Compound; Symmetry; Case; Functional; Remark; Result
indium- and fluorine-doped TiO₂ of the α-PbO₂ type (2 In in place of titanium and 2 F in place of oxygen in 8 formula units); -; lowest arrangement found, stress-free; HSE06 on r2SCAN+rVV10 geometries; "the same calculation in r2SCAN+rVV10 missed its lab check; these methods wrongly put other TiO2 phases below rutile; the α-PbO2-type cell's phonons weren't tested"; E − E_rutile -19.0 meV per formula unit
gas-phase dissociative electron attachment e⁻ + Ir(allyl)(CO)3 → Ir(allyl)(CO)2⁻ + CO; -; -; B2GP-PLYP-D3(BJ)//ωB97X-D3(BJ); not checked against measurements; thermodynamic threshold energy at 0 K 0.31 eV
zincblende SiGe; -; P-H pair (P(Si)–Hᵢ), an ordered alloy, charge +1, spin 1/2, about C3v symmetry, nucleus: Si with 4 Ge at 2.38 to 2.40 Å, 6.57 Å from the atom with the most spin, mean of 3 alike; HSE06; "this charge is never the stable one; rough, as it's sensitive to the k-mesh; the isotropic part lacks core polarization"; "²⁹Si a_iso -10.5 MHz; anisotropic part b of the silicon-29 hyperfine interaction (where A∥ = a + 2b) 0.31 MHz"
bare Mo(110); -; "reaction [C6H5O]* + MoCl5 → Cl* + [C6H5O]MoCl4* at a full inhibitor layer of phenol (bound by phenol → C6H5O* + ½ H2; 2.6 per nm²), 1.54 nm² cell, gas at 10 Pa"; transition-state theory on optB88-vdW//r2SCAN+rVV10; "not checked against measurements; each molecule is taken to wait as the bound ion; the adsorbed precursor is ionized, so this holds only at about one per cell; the product can fall back, so it assumes a further step that takes 1 s; with estimated vibrations"; "log10(r_net / s⁻¹) per site at 250 °C, competing reactions neglected -9.9; log10(r_net / s⁻¹) per site at 400 °C, competing reactions neglected -10.8; log10(r_net / s⁻¹) per site at 550 °C, competing reactions neglected -11.4"
V_N near the Si₃N₄/GaN interface on the polar faces of GaN; -; 3.4 Å into the amorphous Si3N4 from interface 1, the Ga face, (0001), of GaN against Si3N4, total charge +2, reaction: H in the N vacancy → the vacancy + H on a nearby anion; HSE06; "one path at one site in one model; the reactants have a lower arrangement; not checked against measurements"; "Ea,fwd 1.53 eV; reaction energy ΔEr (EFS − EIS) -0.38 eV"
MgAl2O4 spinel; Fd-3m; Hf on Al's site; r2SCAN; this charge state isn't settled; "Hf–O nearest-neighbour bond length for charge 0 2.06 Å; Hf dopant offset from the lattice site at q = 0 0.01 Å"
polar orthorhombic (Pca21) ZrO2 with Ti on 6.25% of the cation sites; -; (001) film at +2% biaxial strain, one quasi-random Zr30Ti2O64 cell, uniform polarization reversal with oxygen crossing the cation planes, through Pbcm; PBEsol; not checked against measurements; "energy barrier for polarization reversal 140.6 meV per formula unit; ΔE between final and initial polarization states, E_final − E_initial, with dopants kept on their original sites 0.2 meV per formula unit; c-axis spontaneous polarization, half the polarization change on switching 73.9 μC cm⁻²"
reduced-density amorphous InGaZnO₄ (ρ = 5.53 g cm⁻³); -; "O atom (bonded to 1 In and 2 Ga; 3.48 Å from the defect) at an O vacancy (charge 0; the missing O was bonded to 1 In, 1 Ga and 1 Zn; nearest metals Ga at 1.6 Å, In at 1.8 Å, Zn at 1.9 Å, Zn at 3.1 Å and Zn at 3.1 Å)"; HSE06 on r2SCAN geometries; "such values missed their lab check; a learned potential made the glass; includes a lasting rearrangement of the glass"; C_Q(¹⁷O) 5.11 MHz
the Σ11 (113)[1-10] symmetric tilt grain boundary in fcc Ir; -; pulled along its normal at 0 K with the lateral lattice held, 22-site bicrystal 2.7 Å across at its narrowest with boundaries 13 Å apart, 450 eV cutoff; RPBE; "not checked against measurements; usually a few % past an instability"; maximum normal stress in a first-principles tensile test 33.6 GPa
layered hexagonal (held flat) GaN with Sc on 16.7% of the cation sites; -; clamped to the wurtzite phase's (0001) plane at -2% biaxial strain, one quasi-random Ga40Sc8N48 cell; PBEsol; not checked against measurements; "lattice parameter a 3.173 Å; c-axis lattice constant 5.337 Å"
amorphous In-Ga oxide (In:Ga = 3:1); -; "In atom (with a share of the trapped electrons; neighbours O at 2.13, 2.21, 2.27 and 2.27 Å; nearest metal In at 2.72 Å; 5.64 Å from the defect) at interstitial H (charge -1; as a hydroxyl; nearest metals In at 2.6 Å, In at 2.6 Å, In at 2.6 Å, In at 2.8 Å and In at 3.1 Å)"; HSE06 on r2SCAN geometries; "such values missed their lab check, which had only other elements; a learned potential made the glass; it may ionize in a larger cell; metals trap two of the electrons, and in HSE06 such forms are almost never as stable as charge +1; includes a lasting rearrangement of the glass"; "¹¹⁵In NQCC (C_Q) -304 MHz; electric field gradient asymmetry parameter 0.24"
amorphous phase of In-Ga-Zn-O with 1:3:6 cation stoichiometry; -; O atom (bonded to 1 In, 1 Ga and 2 Zn at 1.91 to 2.20 Å), defect-free, quenched sample 1; HSE06 on r2SCAN geometries; "such values missed their lab check; a learned potential made the glass"; C_Q(¹⁷O) 1.96 MHz
Al self-diffusion (bulk); -; -; RPBE; the same calculation in r2SCAN missed its lab check; "migration barrier of the Al vacancy 0.60 eV; migration barrier of the Al self-interstitial 0.11 eV"
α-cristobalite SiO₂(101) slab terminated by 4.9 single Si–OH groups per nm² of surface; -; etch step (*O)3SiF + HBr(g) → (*O)2SiBrF + *OH (HBr breaking the Si-O back bond), 1.63 nm² cell; HSE06-D3(BJ)//r2SCAN+rVV10 with a CCSD(T) cluster correction; r2SCAN+rVV10 missed its lab check on barriers; "energy barrier from the adsorbed reactants to the transition state 1.58 eV; relative TS energy (separated reactants = 0) 1.24 eV; Ea (reverse) 0.23 eV"
Si(111) with a single hydrogen atom chemisorbed on each first-layer silicon atom; -; etch step (*Si)3Si(NH2) + H2O(g) → (*Si)2Si(NH2)(OH) + *SiH (H2O breaking the Si-Si back bond), 1.15 nm² cell; r2SCAN+rVV10; not checked against measurements; "initial-state adsorption energy Ead (negative for binding) -0.28 eV; product energy relative to the separated reactants -0.02 eV"
the reaction SiCl2F* → SiCl2* + F* on Si-terminated C49-TiSi2(021) (axes a < c < b); -; -; r2SCAN+rVV10//rev-vdW-DF2; not checked against measurements; reaction energy E_rxn, non-interacting separate adsorbates -0.06 eV
[111] asymmetric tilt GB, 25.9°, (-9 16 -7)/(-1 1 0), in fcc Rh; -; -; r2SCAN; -; radius of the largest sphere containing no nuclei 2.19 Å
N on O's site in amorphous In-Ga oxide (In:Ga = 1:1); -; at an O site originally bonded to Ga at 2.02 Å, In at 2.09 Å, In at 2.17 Å, In at 2.33 Å; HSE06 (relaxed in HSE06); "a learned potential made the glass; not checked against measurements, and a related check on crystals missed; one site in one model"; "O vacancy filling energy relative to ½N₂ (q = 0 empty, q = -1 filled, EF at the CBM, negative if exothermic) -0.16 eV; O vacancy filling energy relative to ½N₂ (q = +2 empty, q = -1 filled, EF at the CBM, negative if exothermic) -1.72 eV"
Se vacancy with added O near the interface of amorphous HfO2 on monolayer WSe2; -; 1.6 Å into the monolayer WSe2 from interface 1; HSE06+D3(BJ); "one site in one model; one charge is only metastable; this method missed its lab check"; Et − EV (0/-2, ML WSe₂) 2.02 eV
a shorted capacitor of tetragonal (P4mm) BaTiO3 (001) between SrO-ended SrRuO3(001) electrodes; -; 17 cation planes thick, ending in TiO2, cubic perovskite SrRuO3 strained to fit the film, abrupt single-domain model, with Al in place of all the outermost cations at its top interface, polarized toward the top interface, reached by spontaneous reversal from the opposite polarity; RPBE on r2SCAN+rVV10 geometries; "the same calculation in HSE06 missed its lab check; sensitive to spin"; "electron barrier height for polarization directed away from the interface 1.11 eV; conduction-band offset from the electrode Fermi level (P toward the interface) 1.05 eV; hole barrier Φh at the interface with negative bound polarization charge 0.80 eV; hole injection barrier at the electrode to which the polarization points 0.86 eV"
NbRh; P2/m, #10; -; PBEsol; "not checked against measurements; the lattice has imaginary phonons at 295 K in one or more functionals"; "AFS (sum of spin-up and spin-down) 40.8 Å⁻²; mean Fermi velocity vF 4.70 ×10⁵ m/s; DOS at EF 0.991 states/(eV atom)"
removal of one neutral chlorine atom from InCl(OH₂)⁺ in vacuum to leave In(OH₂)⁺; -; -; ωB97M-V//ωB97X-D3(BJ); not checked against measurements; E_diss at 0 K 1.09 eV
Lu-doped wurtzite GaN with Lu on 33.3% of cation sites; -; (0001) film at -2% biaxial strain, one quasi-random Ga32Lu16N48 cell; PBEsol; not checked against measurements; kt² 4.2 %
Si-O bond cleavage in Si(OH)₂F-OH by HF in aqueous solution; -; 3 further explicit waters, etchant at 1 mol/L, associative path; DLPNO-CCSD(T)/CBS//B3LYP-D4 plus ωB97M-V/SMD solvation; "this method missed its lab check; the change with temperature is unreliable"; log10 of the reaction rate per bond in 1/s from the Eyring equation at 80 °C with 1 M etchant 4.1
Hf₃Ni₄Ge₄; Immm, #71; r2SCAN structure, axes a < b < c; PBEsol + Boltzmann transport with a constant mean free path; "the same calculation in r2SCAN missed its lab check; so anisotropic that a polycrystal's value can lie far from the mean"; "ordinary low-field Hall coefficient RH for B ∥ a at 295 K (negative for electrons) 7.19 ×10⁻¹⁰ m³/C; 295 K ordinary Hall coeff. (low field, B along b, − for electrons, + for holes) -14.8 ×10⁻¹⁰ m³/C; low-field ordinary Hall coefficient RH at 295 K for B ∥ c 29.9 ×10⁻¹⁰ m³/C; direction-averaged ordinary low-field Hall coefficient RH at 295 K (negative for electrons) 7.43 ×10⁻¹⁰ m³/C"
a-Al₂O₃ (7.2 OH/nm²); -; "surface Al atom (bonded to 5 O, and to N of the adsorbate; 1.9 Å below the adsorbate-free surface's top heavy atom) beside intact adsorbed pyridine, coverage 0.90 per nm²"; HSE06 ΔSCF on r2SCAN+rVV10 geometries; "one small patch, and a learned potential made the glass; the surface is metastable, as it has a lower form"; Al 2p3/2 chemical shift referenced to the substrate's own Al 2p3/2 line 0.49 eV
t-HfO₂:Ca (P42/nmc) with 3.12% Ca on the cation sublattice and 1.56% charge-compensating V_O on the O sublattice; -; clamped to the polar phase's (111) plane at -2% biaxial strain, in its own lowest orientation, one quasi-random Hf31CaO63 cell; r2SCAN+rVV10; the tetragonal cell is distorted, and is tetragonal only on average; "Ca effective coordination number 6.5; mean Ca bond length 2.328 Å; Hf effective coordination number 6.3; mean Hf bond length 2.120 Å; O effective coordination number 3.2; mean O bond length 2.126 Å"
GaN; -; As-B pair (As(N)–B(Ga)), charge 0, atom: B with 3 N at 1.63 to 1.65 Å and 1 As at 2.02 Å, part of the defect; r2SCAN; -; B Bader charge q (ground state) 1.86 e
clean copper (111) surface; -; "reaction HfCp(NMe2)3 → Hf(C5H5)(NMe2)2* + NMe2* (HfCp(NMe2)3 = (cyclopentadienyl)tris(dimethylamido)hafnium) at a full inhibitor layer of methanesulfonic acid (bound by MeSO3H → CH3SO3* + ½ H2; 5.4 per nm²), 1.48 nm² cell, gas at 10 Pa"; transition-state theory on optB88-vdW//r2SCAN+rVV10; "not checked against measurements; a lower path may exist; a surface atom is drawn up, over an unknown barrier; an inhibitor lifts off the surface, over an unknown barrier; an unconfirmed saddle; includes a rearrangement of the surface; the inhibitors move aside, over an unknown barrier; the product can fall back, so it assumes a further step that takes 1 s; the reference layer relaxed to a lower form; with estimated vibrations"; "log10(r_net / s⁻¹) per site at 150 °C, competing reactions neglected -16.4; log10(r_net / s⁻¹) per site at 250 °C, competing reactions neglected -16.5; log10(r_net / s⁻¹) per site at 350 °C, competing reactions neglected -16.6"
gas-phase dissociation HfCl4(SMe2) → HfCl3(SMe2) + Cl; -; -; B2GP-PLYP-D3(BJ)//ωB97X-D3(BJ); not checked against measurements; BDE at 0 K 5.20 eV
amorphous phase of In-Ga-Zn-O with 3:1:1 cation stoichiometry; -; "H atom (of a hydroxyl; nearest O at 0.981 and 1.73 Å; its O has In at 2.23 Å (which has 6 O), In at 2.31 Å (6 O), In at 2.32 Å (7 O)) at interstitial H (charge -1; as a hydroxyl; nearest metals In at 2.5 Å, In at 2.6 Å, In at 2.7 Å, Zn at 2.8 Å and In at 2.8 Å)"; LAK on r2SCAN geometries; "such values missed their lab check, which had only other elements; a learned potential made the glass; metals trap two of the electrons, and in HSE06 such forms are almost never as stable as charge +1; includes a lasting rearrangement of the glass"; "C_Q(²H) 0.239 MHz; electric field gradient asymmetry parameter 0.01"
clean tungsten (110) surface; -; "reaction MoCl5 → MoCl4* + Cl* at a full inhibitor layer of (dimethylamino)dimethyl(octyl)silane (bound by SiMe2(nOct)(NMe2) → SiC11H26N* + CH3*; 1.3 per nm²), less one molecule per cell,, 1.48 nm² cell"; r2SCAN+rVV10; "not checked against measurements; other bonds change too; the inhibitors move aside, over an unknown barrier"; reaction energy with the products still adsorbed, referenced to the separated reactants -7.02 eV